Relaxed structures from a DFT study of Ta on Mg's site in Mg3CdTe4 (P-43m)

They can include metastable forms and reference structures, such as a clean host or a free molecule. Learned potentials proposed many of the starting structures, and made any amorphous part.

A periodic cell (Cd6Mg17TaTe24, charge +3), relaxed in r2SCAN+rVV10 with forces of up to 0.20 eV/Å left:
48
Lattice="6.4584 -6.4584 6.4584 6.4584 -6.4584 -6.4584 6.4584 12.9167 0" pbc="T T T"
Te 7.972 -4.772 -4.755
Te 11.327 -1.671 -4.801
Te 8.081 1.66 -4.763
Te 11.299 4.792 -4.764
Mg 9.779 0.044 -3.327
Mg 9.601 6.407 -3.326
Ta 6.46 -3.23 -3.219
Mg 12.935 3.145 -3.228
Mg 9.747 -6.526 -3.141
Te 4.938 -4.772 -1.692
Te 11.306 -4.831 -1.652
Te 7.98 -1.694 -1.69
Te 14.59 -1.642 -1.619
Te 11.284 1.593 -1.631
Te 4.807 1.672 -1.64
Te 14.571 4.782 -1.64
Te 8.099 4.856 -1.629
Cd 13.101 -6.331 -0.105
Mg 9.689 3.223 -0.059
Mg 9.778 -3.3 0.045
Mg 16.152 -3.236 0.02
Cd 12.95 -0.017 -0.023
Mg 16.099 3.116 -0.031
Mg 3.284 3.337 -0.032
Cd 6.44 6.464 -0.02
Mg 9.6 9.755 0.044
Cd 6.336 0.143 0.114
Cd 13.038 6.304 0.111
Te 8.108 -4.828 1.614
Te 4.808 -1.638 1.622
Te 11.273 -1.613 1.6
Te 8.144 1.616 1.607
Te 11.231 4.835 1.605
Te 8.107 8.067 1.599
Te 11.403 -8.148 1.701
Te 14.513 1.665 1.658
Mg 6.462 -3.234 3.209
Mg 12.902 -3.151 3.231
Mg 9.713 -0.002 3.226
Mg 6.544 3.22 3.228
Mg 12.831 3.23 3.224
Mg 9.668 6.458 3.227
Mg 9.628 -6.394 3.316
Te 4.835 -4.812 4.8
Te 8.091 -1.655 4.797
Te 11.257 1.629 4.841
Te 14.53 4.82 4.801
Cd 12.743 6.32 6.352

A periodic cell (Cd6Mg17TaTe24, charge +1, atomic moments summing to 1.3 μB), relaxed in r2SCAN+rVV10 with forces of up to 0.22 eV/Å left:
48
Lattice="6.4584 -6.4584 6.4584 6.4584 -6.4584 -6.4584 6.4584 12.9167 0" pbc="T T T"
Te 8.069 -4.82 -4.813
Te 11.306 -1.641 -4.819
Te 8.089 1.648 -4.807
Te 11.29 4.806 -4.806
Mg 9.718 0.016 -3.273
Mg 9.667 6.441 -3.272
Mg 9.706 -6.485 -3.186
Ta 6.459 -3.228 -3.23
Mg 12.926 3.194 -3.23
Te 4.856 -4.816 -1.643
Te 11.295 -4.835 -1.63
Te 8.072 -1.647 -1.645
Te 14.568 -1.647 -1.636
Te 11.282 1.612 -1.636
Te 4.815 1.652 -1.63
Te 8.105 4.836 -1.642
Te 14.561 4.798 -1.629
Cd 12.98 -6.43 -0.026
Mg 9.717 -3.267 0.021
Mg 3.203 -3.199 0.017
Mg 16.151 -3.235 0.004
Cd 6.418 0.034 0.026
Cd 12.93 -0.016 -0.017
Mg 9.689 3.223 -0.025
Mg 16.133 3.177 -0.007
Mg 3.248 3.277 -0.008
Cd 12.957 6.409 0.027
Cd 6.461 6.461 -0.017
Te 11.304 -8.096 1.645
Te 8.097 -4.835 1.633
Te 4.817 -1.632 1.636
Te 11.277 -1.629 1.617
Te 8.107 1.624 1.614
Te 14.533 1.635 1.639
Te 11.266 4.825 1.616
Te 8.104 8.081 1.618
Mg 6.462 -3.231 3.224
Mg 12.91 -3.201 3.229
Mg 9.698 0.004 3.219
Mg 6.485 3.216 3.226
Mg 12.889 3.231 3.223
Mg 9.683 6.452 3.224
Mg 9.667 -6.436 3.272
Te 4.828 -4.825 4.812
Te 8.1 -1.636 4.808
Te 11.276 1.631 4.825
Te 14.539 4.823 4.822
Cd 12.861 6.42 6.432

A periodic cell (Cd6Mg17TaTe24, charge -1, atomic moments summing to 1.3 μB), relaxed in r2SCAN+rVV10 with forces of up to 0.20 eV/Å left:
48
Lattice="6.4584 -6.4584 6.4584 6.4584 -6.4584 -6.4584 6.4584 12.9167 0" pbc="T T T"
Cd 6.414 -6.409 -6.409
Te 8.149 -4.807 -4.835
Te 11.304 -1.612 -4.84
Te 11.24 4.856 -4.825
Ta 6.534 -2.948 -3.481
Mg 9.618 0.039 -3.314
Mg 12.896 3.239 -3.277
Mg 12.813 -3.297 -3.184
Mg 9.687 6.533 -3.242
Mg 9.763 -6.362 -3.121
Te 4.915 -4.669 -1.774
Te 14.544 -1.621 -1.717
Te 11.281 1.624 -1.68
Te 8.1 4.87 -1.665
Te 14.508 4.853 -1.692
Te 11.261 -11.245 -1.641
Te 8.138 -1.619 -1.595
Te 4.852 1.641 -1.646
Te 11.452 -4.971 -1.5
Cd 6.447 -6.395 -0.067
Mg 9.775 -3.357 -0.076
Mg 3.246 -3.17 -0.071
Mg 16.14 -3.189 -0.057
Cd 12.885 -0.053 -0.053
Mg 9.688 3.239 -0.059
Mg 3.224 3.299 -0.074
Cd 6.462 0.001 0.03
Mg 16.02 3.199 -0.043
Cd 6.459 6.477 -0.015
Cd 13.95 -7.524 1.083
Te 10.983 -8.026 1.588
Te 8.033 -4.768 1.61
Te 14.548 -4.706 1.57
Te 4.761 -1.586 1.629
Te 11.249 -1.648 1.589
Te 14.466 1.608 1.611
Te 8.088 1.694 1.604
Te 11.267 4.876 1.568
Te 8.116 8.14 1.576
Mg 6.43 -3.153 3.22
Mg 12.919 -3.206 3.19
Mg 9.689 0.031 3.169
Mg 12.895 3.284 3.187
Mg 9.683 6.496 3.193
Mg 9.584 -6.367 3.274
Te 8.102 -1.578 4.73
Te 11.29 1.661 4.787
Te 14.474 4.877 4.846

A periodic cell (Cd6Mg17TaTe24, charge -1, atomic moments summing to 2.3 μB), relaxed in r2SCAN+rVV10 with forces of up to 0.17 eV/Å left:
48
Lattice="6.4584 -6.4584 6.4584 6.4584 -6.4584 -6.4584 6.4584 12.9167 0" pbc="T T T"
Cd 6.482 -6.372 -6.355
Te 8.168 -4.77 -4.755
Te 11.304 -1.626 -4.83
Te 8.145 1.687 -4.796
Te 11.228 4.862 -4.844
Ta 6.424 -2.895 -3.555
Mg 12.899 3.265 -3.297
Mg 12.827 -3.315 -3.182
Mg 9.725 0.032 -3.217
Mg 9.713 6.554 -3.226
Mg 9.809 -6.363 -3.142
Te 4.925 -4.632 -1.81
Te 8.045 -8.032 -1.728
Te 8.193 -1.719 -1.688
Te 14.529 -1.629 -1.691
Te 8.113 4.864 -1.667
Te 11.278 -11.265 -1.623
Te 4.892 1.59 -1.633
Te 11.329 1.663 -1.628
Te 11.516 -5.014 -1.469
Cd 6.418 -6.351 -0.108
Mg 9.805 -3.362 -0.093
Mg 3.267 -3.19 -0.084
Mg 16.128 -3.209 -0.051
Mg 15.977 3.186 -0.115
Cd 6.572 -0.101 -0.046
Cd 12.9 -0.045 0.003
Mg 3.284 3.202 -0.029
Mg 9.685 3.247 -0.021
Cd 6.478 6.464 -0.002
Cd 13.487 -7.235 0.773
Te 10.839 -7.984 1.549
Te 8.029 -4.739 1.59
Te 11.244 -1.652 1.621
Te 4.802 -1.588 1.599
Te 14.48 1.632 1.632
Te 8.088 1.656 1.607
Te 11.273 4.891 1.574
Te 8.124 8.134 1.587
Mg 6.406 -3.176 3.209
Mg 12.908 -3.214 3.217
Mg 9.679 0.029 3.207
Mg 12.883 3.296 3.199
Mg 9.685 6.485 3.215
Mg 9.531 -6.318 3.302
Te 8.149 -1.677 4.778
Te 11.292 1.648 4.807
Te 14.472 4.874 4.86

A periodic cell (Cd6Mg17TaTe24, charge -3, atomic moments summing to 1.3 μB), relaxed in r2SCAN+rVV10 with forces of up to 0.23 eV/Å left:
48
Lattice="6.4584 -6.4584 6.4584 6.4584 -6.4584 -6.4584 6.4584 12.9167 0" pbc="T T T"
Te 11.314 4.836 -4.916
Te 11.316 -1.592 -4.781
Te 8.163 -4.829 -4.745
Ta 6.528 -2.848 -3.539
Mg 9.648 0.08 -3.256
Mg 12.862 -3.279 -3.179
Mg 12.972 3.305 -3.244
Mg 9.805 -6.379 -3.049
Mg 9.903 6.361 -2.998
Te 4.868 -4.303 -1.908
Te 14.528 -1.573 -1.676
Te 7.951 4.796 -1.667
Te 11.315 -11.172 -1.604
Te 8.186 -8.117 -1.633
Te 1.621 -1.567 -1.593
Te 8.159 -1.598 -1.605
Te 4.728 1.649 -1.604
Te 11.329 1.673 -1.635
Te 11.456 -4.88 -1.483
Cd 11.844 5.603 -1.064
Mg 16.154 -3.167 -0.08
Cd 12.934 -12.821 0.013
Mg 9.646 -3.412 -0.007
Mg 3.296 -3.097 0.004
Cd 6.481 0.039 -0.018
Cd 12.922 0.023 0.029
Mg 3.145 3.348 0.032
Mg 9.788 3.43 -0.043
Cd 6.484 6.468 0.037
Mg 16.082 3.202 0.085
Cd 14.018 -7.447 1.034
Te 7.854 -4.94 1.433
Te 11.049 -7.835 1.493
Te 14.577 -4.643 1.628
Te 11.211 -1.637 1.551
Te 8.122 1.757 1.557
Te 8.179 8.121 1.6
Te 4.843 -1.535 1.676
Te 14.608 1.507 1.749
Te 11.355 4.811 1.814
Mg 6.548 -3.236 3.118
Mg 9.679 0.054 3.129
Mg 9.486 -6.296 3.17
Mg 12.779 -3.242 3.2
Mg 12.984 3.188 3.296
Mg 9.765 6.499 3.273
Te 8.117 -1.578 4.677
Te 11.282 1.601 4.831

A periodic cell (Cd6Mg17TaTe24, charge -3, atomic moments summing to 2.1 μB), relaxed in r2SCAN+rVV10 with forces of up to 0.15 eV/Å left:
48
Lattice="6.4584 -6.4584 6.4584 6.4584 -6.4584 -6.4584 6.4584 12.9167 0" pbc="T T T"
Te 11.274 4.897 -4.863
Te 8.133 -4.854 -4.833
Ta 6.736 -2.865 -3.404
Mg 9.305 -0.277 -3.437
Mg 12.821 3.21 -3.271
Mg 9.764 6.605 -3.252
Mg 6.491 3.268 -3.213
Mg 9.689 -6.355 -3.119
Mg 12.807 -3.27 -3.132
Te 4.981 -4.592 -1.832
Te 11.14 1.533 -1.799
Te 11.258 -11.256 -1.657
Te 14.528 -1.574 -1.689
Te 14.435 4.831 -1.701
Te 8.156 4.919 -1.663
Te 4.838 1.67 -1.624
Te 11.421 -4.97 -1.499
Te 8.13 -1.605 -1.327
Cd 6.357 -6.344 -0.123
Mg 3.317 -3.188 -0.106
Cd 12.805 0.019 -0.087
Mg 9.715 3.215 -0.087
Mg 16.043 3.256 -0.066
Mg 9.775 -3.368 0
Mg 16.129 -3.142 -0.025
Cd 0.068 0.045 -0.031
Mg 3.167 3.288 -0.002
Cd 6.492 6.491 0.005
Cd 6.451 0.084 0.128
Cd 13.875 -7.513 0.986
Te 11.04 -8.103 1.579
Te 8.033 -4.843 1.63
Te 14.524 -4.646 1.563
Te 11.293 -1.632 1.639
Te 14.472 1.609 1.563
Te 4.893 4.829 1.605
Te 11.264 4.848 1.572
Te 8.127 8.171 1.585
Te 4.736 -1.588 1.667
Te 8.133 1.783 1.69
Mg 9.696 -6.433 3.221
Mg 6.427 -3.192 3.174
Mg 9.704 0.043 3.181
Mg 12.908 3.252 3.164
Mg 9.682 6.493 3.183
Te 8.108 -1.608 4.678
Te 11.292 1.676 4.82
Te 14.535 4.805 4.768

A periodic cell (Cd6Mg17TaTe24, charge -2, atomic moments summing to 1.8 μB), relaxed in r2SCAN+rVV10 with forces of up to 0.15 eV/Å left:
48
Lattice="6.4584 -6.4584 6.4584 6.4584 -6.4584 -6.4584 6.4584 12.9167 0" pbc="T T T"
Cd 6.487 -6.356 -6.369
Te 11.255 4.884 -4.834
Te 8.183 -4.828 -4.736
Ta 6.489 -2.893 -3.539
Mg 9.543 -0.031 -3.319
Mg 12.881 3.245 -3.276
Mg 12.808 -3.294 -3.187
Mg 9.707 6.557 -3.225
Mg 9.796 -6.397 -3.118
Te 4.924 -4.635 -1.818
Te 14.538 -1.608 -1.717
Te 11.248 1.609 -1.705
Te 14.495 4.845 -1.697
Te 8.11 4.875 -1.66
Te 11.271 -11.242 -1.621
Te 8.164 -1.714 -1.577
Te 4.832 1.639 -1.614
Te 11.478 -4.978 -1.497
Cd 6.402 -6.358 -0.114
Mg 9.788 -3.374 -0.058
Mg 3.273 -3.191 -0.095
Cd 12.867 -0.036 -0.058
Mg 9.693 3.236 -0.051
Mg 16.142 -3.162 -0.043
Cd 6.517 -0.043 -0.026
Mg 16.009 3.215 -0.033
Mg 3.171 3.281 -0.011
Cd 6.472 6.482 -0.005
Cd 13.921 -7.491 1.031
Te 10.928 -7.959 1.524
Te 8.03 -4.793 1.609
Te 14.555 -4.665 1.589
Te 4.788 -1.602 1.606
Te 11.267 -1.646 1.604
Te 14.458 1.605 1.615
Te 8.083 1.695 1.601
Te 4.854 4.85 1.616
Te 11.267 4.871 1.575
Te 8.124 8.149 1.587
Mg 6.433 -3.174 3.196
Mg 12.905 -3.213 3.224
Mg 9.689 0.033 3.157
Mg 12.893 3.283 3.195
Mg 9.697 6.504 3.205
Mg 9.579 -6.386 3.28
Te 8.123 -1.606 4.689
Te 11.283 1.661 4.8
Te 14.468 4.863 4.859

A periodic cell (Cd6Mg17TaTe24, atomic moments summing to 1.8 μB), relaxed in r2SCAN+rVV10 with forces of up to 0.21 eV/Å left:
48
Lattice="6.4584 -6.4584 6.4584 6.4584 -6.4584 -6.4584 6.4584 12.9167 0" pbc="T T T"
Cd 6.462 -6.43 -6.432
Te 8.186 -4.835 -4.806
Te 8.094 1.627 -4.817
Te 11.287 4.831 -4.814
Ta 6.461 -3.241 -3.302
Mg 9.71 -0.008 -3.252
Mg 9.747 -6.487 -3.193
Mg 6.455 3.224 -3.229
Mg 12.919 3.224 -3.228
Mg 9.667 6.462 -3.25
Te 4.796 -4.777 -1.662
Te 8.118 -1.688 -1.672
Te 11.284 -11.275 -1.626
Te 8.092 -8.088 -1.638
Te 11.323 -4.841 -1.616
Te 14.564 -1.643 -1.633
Te 4.831 1.619 -1.635
Te 11.279 1.625 -1.638
Te 8.101 4.819 -1.643
Cd 12.921 -6.495 0.03
Cd 6.439 -6.439 -0.035
Mg 9.713 -3.259 0.002
Mg 3.202 -3.204 0.007
Mg 16.152 -3.232 0.012
Cd 6.485 -0.033 -0.033
Cd 12.908 -0.019 -0.012
Mg 9.689 3.224 -0.004
Mg 16.108 3.206 -0.007
Mg 3.277 3.252 -0.013
Cd 6.481 6.465 -0.012
Te 8.078 -4.82 1.617
Te 4.838 -1.641 1.619
Te 11.277 -1.64 1.637
Te 8.101 1.617 1.618
Te 14.516 1.631 1.633
Te 4.863 4.823 1.633
Te 11.275 4.835 1.616
Te 8.102 8.089 1.643
Te 11.202 -8.086 1.661
Mg 6.46 -3.231 3.224
Mg 9.685 -0.003 3.232
Mg 6.483 3.211 3.227
Mg 12.892 3.239 3.226
Mg 9.697 6.456 3.236
Mg 9.632 -6.433 3.262
Te 8.097 -1.645 4.829
Te 11.279 1.63 4.829
Te 14.516 4.832 4.837

A periodic cell (Cd6Mg17TaTe24, charge +2, atomic moments summing to 0.7 μB), relaxed in r2SCAN+rVV10 with forces of up to 0.24 eV/Å left:
48
Lattice="6.4584 -6.4584 6.4584 6.4584 -6.4584 -6.4584 6.4584 12.9167 0" pbc="T T T"
Te 7.985 -4.803 -4.808
Te 11.315 -1.657 -4.808
Te 8.087 1.65 -4.776
Te 11.291 4.8 -4.776
Mg 9.742 0.017 -3.293
Mg 9.637 6.436 -3.293
Mg 9.721 -6.495 -3.167
Ta 6.456 -3.23 -3.224
Mg 12.932 3.167 -3.228
Te 11.307 -4.831 -1.651
Te 4.93 -4.802 -1.641
Te 7.988 -1.663 -1.644
Te 14.584 -1.644 -1.625
Te 11.282 1.596 -1.634
Te 4.804 1.664 -1.634
Te 14.575 4.787 -1.636
Te 8.103 4.851 -1.633
Cd 13.046 -6.379 -0.068
Mg 9.751 -3.283 0.018
Mg 16.15 -3.236 0.023
Cd 12.943 -0.018 -0.018
Mg 16.122 3.149 -0.011
Mg 9.691 3.222 -0.043
Mg 3.26 3.304 -0.011
Cd 6.447 6.463 -0.017
Mg 9.629 9.738 0.019
Cd 6.372 0.092 0.072
Cd 13.005 6.354 0.069
Te 11.392 -8.111 1.647
Te 8.118 -4.834 1.622
Te 4.802 -1.633 1.63
Te 11.273 -1.622 1.605
Te 8.126 1.622 1.611
Te 11.251 4.829 1.61
Te 8.107 8.075 1.603
Te 14.522 1.652 1.65
Mg 6.462 -3.235 3.211
Mg 12.904 -3.175 3.232
Mg 9.705 0 3.221
Mg 6.522 3.222 3.227
Mg 12.854 3.229 3.225
Mg 9.676 6.454 3.221
Mg 9.655 -6.426 3.291
Te 4.827 -4.818 4.802
Te 8.098 -1.649 4.799
Te 11.262 1.631 4.836
Te 14.53 4.823 4.807
Cd 12.797 6.371 6.394

A periodic cell (Cd12Mg35TaTe48, charge +3), relaxed in r2SCAN+rVV10:
96
Lattice="6.4584 12.9167 6.4584 6.4584 6.4584 -12.9167 -6.4584 12.9167 -6.4584" pbc="T T T"
Te 1.501 21.069 -17.673
Mg 3.296 19.314 -16.061
Te 1.636 17.696 -14.57
Te 4.795 27.445 -14.524
Mg 3.254 16.134 -12.891
Cd 6.467 19.39 -12.904
Mg 3.294 22.515 -12.848
Cd 0.184 19.199 -12.732
Te 1.649 14.528 -11.28
Te -1.647 17.705 -11.268
Te 4.804 17.774 -11.286
Te 8.077 21.039 -11.284
Te 4.809 24.204 -11.293
Te 8.096 27.446 -11.277
Te 4.967 11.219 -11.212
Te 8.095 14.599 -11.237
Te 1.629 21.037 -11.227
Ta 6.459 9.683 -9.678
Mg 0.007 16.114 -9.655
Mg 6.457 16.237 -9.678
Mg 9.653 19.389 -9.718
Mg 6.452 22.615 -9.675
Mg 3.223 25.795 -9.655
Mg 6.453 28.986 -9.681
Mg 3.173 12.971 -9.595
Mg 3.244 19.379 -9.636
Mg -0.011 22.602 -9.601
Te 4.963 8.151 -8.135
Te 7.95 11.224 -8.143
Te 1.621 11.27 -8.1
Te -1.658 14.525 -8.07
Te 4.82 14.603 -8.116
Te 1.614 17.745 -8.088
Te 8.098 17.783 -8.069
Te 4.82 21.038 -8.074
Te 1.626 24.197 -8.058
Te 8.102 24.212 -8.066
Te 4.817 27.442 -8.083
Cd 12.724 19.209 -6.628
Mg 9.657 16.146 -6.471
Mg -3.16 16.224 -6.507
Cd 6.431 19.393 -6.451
Mg 9.613 22.525 -6.505
Mg 3.224 29.033 -6.467
Mg 3.169 9.775 -6.394
Cd 0.019 12.935 -6.436
Mg 3.22 16.195 -6.439
Cd 0.01 19.393 -6.448
Mg 3.209 22.596 -6.43
Cd 6.435 25.816 -6.435
Cd 6.27 13.11 -6.271
Te 1.649 8.087 -4.837
Te -1.648 11.297 -4.838
Te 4.823 11.26 -4.777
Te 1.666 14.549 -4.829
Te 8.121 14.557 -4.791
Te -1.622 17.723 -4.803
Te 4.841 17.75 -4.808
Te 11.275 17.702 -4.791
Te 1.621 21.005 -4.797
Te 8.076 21.033 -4.793
Te 4.807 24.196 -4.81
Mg 9.624 19.328 -3.304
Mg -3.166 19.426 -3.304
Mg 3.251 6.471 -3.233
Mg 0.012 9.711 -3.248
Mg 3.221 12.933 -3.186
Mg 0.049 16.142 -3.23
Mg 6.472 16.178 -3.202
Mg 3.223 19.369 -3.226
Mg -0.032 22.582 -3.228
Mg 6.408 22.605 -3.217
Mg 3.211 25.827 -3.238
Te 1.638 4.797 -1.663
Te -1.647 8.096 -1.659
Te -1.628 14.57 -1.654
Te 4.792 8.085 -1.6
Te 1.618 11.287 -1.626
Te 4.842 14.563 -1.638
Te 1.639 17.739 -1.634
Te 8.123 17.776 -1.606
Te 4.804 21.012 -1.63
Te 1.639 24.178 -1.63
Cd 0.195 6.644 -0.163
Mg 3.24 9.735 0.011
Cd 6.442 12.922 0.007
Mg 3.229 16.14 -0.013
Cd 0.015 19.357 -0.003
Cd 6.434 19.392 -0.005
Mg 3.22 22.58 0.016
Te 8.096 14.544 1.632
Te 4.822 17.741 1.615
Te 4.821 11.299 1.659
Mg 6.456 16.146 3.166
Mg 3.231 19.344 3.213
Te 4.813 14.586 4.793

A periodic cell (Cd12Mg35TaTe48, charge +1, atomic moments summing to 1.3 μB), relaxed in r2SCAN+rVV10 with forces of up to 0.10 eV/Å left:
96
Lattice="6.4584 12.9167 6.4584 6.4584 6.4584 -12.9167 -6.4584 12.9167 -6.4584" pbc="T T T"
Te 1.593 21.038 -17.709
Mg 3.252 19.352 -16.111
Te 4.815 14.548 -14.554
Te 1.627 17.729 -14.557
Te 4.813 27.461 -14.541
Mg 3.234 16.151 -12.907
Cd 0.045 19.344 -12.878
Mg 3.253 22.571 -12.892
Te 1.639 14.541 -11.285
Te 8.091 14.565 -11.269
Te -1.641 17.743 -11.286
Te 4.822 17.748 -11.281
Te 1.632 21.018 -11.266
Te 4.819 24.205 -11.289
Te 4.867 11.25 -11.249
Ta 6.459 9.684 -9.685
Mg 3.208 12.939 -9.65
Mg 0.003 16.146 -9.681
Mg 6.46 16.172 -9.684
Mg 3.235 19.373 -9.674
Mg 0.003 22.607 -9.66
Mg 6.457 22.601 -9.686
Mg 3.23 25.826 -9.675
Mg 6.458 29.039 -9.687
Te 4.861 8.121 -8.119
Te 1.628 11.273 -8.101
Te 8.05 11.254 -8.121
Te -1.645 14.542 -8.089
Te 4.826 14.567 -8.099
Te 1.631 17.742 -8.088
Te 8.096 17.749 -8.086
Te 4.822 21.016 -8.088
Te 1.638 24.201 -8.083
Te 8.097 24.204 -8.087
Te 4.82 27.467 -8.092
Cd 0.011 12.924 -6.454
Mg -3.207 16.178 -6.478
Mg 9.682 16.152 -6.46
Cd 12.871 19.343 -6.495
Cd 0.005 19.384 -6.455
Cd 6.452 19.376 -6.461
Mg 3.225 22.602 -6.453
Mg 9.662 22.572 -6.479
Cd 6.446 25.831 -6.459
Mg 3.226 29.052 -6.458
Mg 3.208 9.724 -6.433
Cd 6.414 12.956 -6.421
Mg 3.228 16.158 -6.448
Te 1.64 8.086 -4.833
Te -1.64 11.289 -4.833
Te 4.832 11.275 -4.811
Te 8.104 14.545 -4.823
Te 1.643 14.552 -4.823
Te -1.628 17.732 -4.817
Te 4.829 17.748 -4.82
Te 11.288 17.732 -4.813
Te 1.634 21.011 -4.813
Te 8.087 21.018 -4.816
Te 4.821 24.197 -4.825
Mg -3.205 19.396 -3.262
Mg 9.662 19.354 -3.262
Mg 3.233 6.463 -3.222
Mg 0.006 9.693 -3.231
Mg 3.23 12.923 -3.221
Mg 0.019 16.147 -3.227
Mg 6.457 16.149 -3.231
Mg 3.227 19.373 -3.228
Mg -0.008 22.602 -3.229
Mg 6.44 22.603 -3.23
Mg 3.226 25.828 -3.24
Te 1.625 4.813 -1.644
Te 4.819 8.093 -1.629
Te 1.635 11.284 -1.634
Te -1.63 14.559 -1.643
Te 4.83 14.556 -1.637
Te 1.638 17.741 -1.633
Te 8.101 17.746 -1.63
Te 4.82 21.009 -1.638
Te 1.639 24.2 -1.627
Cd 0.044 6.497 -0.032
Mg 3.236 9.697 0.001
Cd 0.007 12.919 0.007
Cd 6.457 12.918 -0.001
Mg 3.23 16.145 -0.004
Cd 0.011 19.373 -0.001
Cd 6.447 19.374 -0.005
Mg 3.23 22.592 0
Te 4.827 11.286 1.638
Te 8.094 14.548 1.633
Te 1.638 14.559 1.637
Te 4.822 17.741 1.628
Te 1.639 21.006 1.637
Mg 3.223 12.913 3.223
Mg 6.455 16.144 3.205
Mg 3.228 19.367 3.219
Te 4.823 14.562 4.812

A periodic cell (Cd12Mg35TaTe48, charge -1, atomic moments summing to 1.3 μB), relaxed in r2SCAN+rVV10 with forces of up to 0.11 eV/Å left:
96
Lattice="6.4584 12.9167 6.4584 6.4584 6.4584 -12.9167 -6.4584 12.9167 -6.4584" pbc="T T T"
Cd 0.057 19.321 -19.277
Te 1.706 20.952 -17.647
Mg 0.061 16.065 -16.071
Mg 3.388 12.914 -15.984
Mg 3.262 19.275 -16.039
Te 1.694 17.633 -14.455
Te 4.869 20.949 -14.49
Cd 0.082 12.84 -12.853
Mg 3.388 15.966 -12.938
Mg -3.176 16.092 -12.851
Cd 0.064 19.327 -12.899
Cd 6.504 19.293 -12.863
Mg 3.258 22.527 -12.862
Cd 6.547 25.78 -12.822
Cd 7.543 11.74 -11.756
Te -1.588 17.724 -11.255
Te 4.549 11.241 -11.247
Te 1.662 14.529 -11.233
Te 4.863 17.659 -11.239
Te 1.683 20.94 -11.223
Te 8.142 20.934 -11.224
Te 4.855 24.136 -11.249
Te 8.176 27.386 -11.177
Ta 6.519 9.882 -9.888
Mg 6.517 16.06 -9.659
Mg 6.485 22.536 -9.657
Mg 3.325 6.424 -9.615
Mg 0.039 9.606 -9.611
Mg -3.149 12.857 -9.622
Mg 3.146 12.886 -9.552
Mg 0.016 16.105 -9.646
Mg 3.272 19.279 -9.646
Mg 9.744 19.306 -9.62
Mg 0.057 22.54 -9.627
Mg 3.286 25.771 -9.63
Te 5.016 8.135 -8.158
Te 8.149 11.223 -8.057
Te 4.856 20.934 -8.052
Te 8.119 24.129 -8.08
Te 1.633 11.19 -7.972
Te -1.55 14.472 -8.02
Te 4.867 14.474 -8.042
Te 1.667 17.674 -8.031
Te 8.132 17.672 -8.036
Te 11.331 20.94 -8.016
Te 1.695 24.135 -8.036
Te 4.871 27.395 -8.019
Cd 0.064 6.393 -6.361
Mg -3.183 9.618 -6.373
Mg 3.334 9.605 -6.442
Cd 6.511 12.841 -6.401
Mg -3.183 16.091 -6.422
Mg 3.259 16.057 -6.415
Mg 9.743 16.095 -6.4
Cd 0.043 19.316 -6.383
Cd 6.462 19.268 -6.41
Mg 3.284 22.535 -6.399
Mg 9.609 22.455 -6.431
Cd 0.022 12.829 -6.334
Te 1.709 8.065 -4.785
Te 4.88 11.21 -4.767
Te 8.149 14.491 -4.769
Te 4.837 17.647 -4.759
Te 4.886 24.123 -4.766
Te -1.6 11.193 -4.713
Te 1.685 14.483 -4.747
Te -1.58 17.685 -4.75
Te 11.337 17.668 -4.744
Te 8.078 20.871 -4.741
Te 1.692 20.952 -4.748
Mg 3.278 6.422 -3.177
Mg 3.282 12.842 -3.163
Mg 0.047 16.089 -3.165
Mg 6.526 16.1 -3.17
Mg 3.271 19.302 -3.156
Mg -3.156 19.38 -3.156
Mg 0.067 22.568 -3.155
Mg 0.068 3.18 -3.141
Mg -0.019 9.527 -3.089
Te 1.739 4.759 -1.636
Te 4.886 8.046 -1.572
Te 1.675 11.214 -1.596
Te 4.891 14.492 -1.581
Te 1.687 17.666 -1.558
Te 8.166 17.702 -1.576
Te 4.861 20.93 -1.555
Te 1.703 24.158 -1.554
Te -1.532 20.968 -1.535
Te -1.411 7.879 -1.431
Mg 3.283 9.647 0.06
Cd 6.536 12.872 0.069
Mg 3.296 16.077 0.075
Te 1.735 8.087 1.7
Te 4.899 11.24 1.695
Te 8.164 14.492 1.706
Te 4.877 17.671 1.709
